Simulation summary

HSEsol run on BaMgTe2 [P2/m] finished: ΔH_f = -1.43 eV per atom
r2SCAN meta-GGA run on triclinic CoHBO3 [#2] finished: calculated lowest direct bandgap = 1.91 eV
DFT (PBEsol) run on rhombohedral LiMnPO4·6H2O [#146], compare: mixture finished: band gap calculated with the PBEsol functional = 2.59 eV
r²SCAN+U run on monoclinic FeBiLaKO6 [#12] finished: maximum local magnetic moment = 3.89 Bohr magnetons, net magnetization = 0.00 T, energy change from FM to the most stable non-FM ordering = -87 meV per magnetic atom
r²SCAN+rVV10 run on beta-silver(I) iodide finished: ρ_calc = 5.63 g/cm^3, energy relative to competing phases = 22 meV atom⁻¹, cohesive energy (E_coh) = 2.56 eV per atom; vs lab value: density = 5.7 g/cm³ (iodyrite); AgI (phase not stated): cohesive energy = 109 kcal/mol
DFT (PBE) run on rhombohedral FeCr3Hf2 [#166] finished: magnetic moment per atom = 0.14 μ_B/atom
r2SCAN meta-GGA run on tetragonal Bi2Eu4O [#139] finished: calculated energy gap = 0.00 eV
r2SCAN meta-GGA run on cubic Ru3ScC [#221] finished: cell volume per atom = 13.3 Å3/atom